α-Al2O3 (R-3c, #167), N at the O position next to F at the O position, charge +1, spin 1/2, about C1 symmetry, nucleus: Al with 5 O at 1.87 to 1.99 Å and 1 N at 1.93 Å, 1.93 Å from the atom with the most spin by hybrid DFT (HSE06) (remark: the isotropic part lacks core polarization) -> smallest-magnitude principal value of the ²⁷Al hyperfine tensor -10.3 MHz, ²⁷Al principal hyperfine constant Aii (middle in magnitude) -16.6 MHz, principal ²⁷Al hyperfine coupling of largest magnitude -16.7 MHz
AlN, N vacancy next to Ge at the Al position, charge -3, spin 1/2, about Cs symmetry, nucleus: Al with 4 N at 1.81 to 1.94 Å, 3.27 Å from the atom with the most spin, mean of 2 alike by hybrid DFT (HSE06) (remark: the isotropic part lacks core polarization) -> smallest-magnitude principal value of the ²⁷Al hyperfine tensor -4.07 MHz, ²⁷Al principal hyperfine constant Aii (middle in magnitude) -4.56 MHz, principal ²⁷Al hyperfine coupling of largest magnitude -4.90 MHz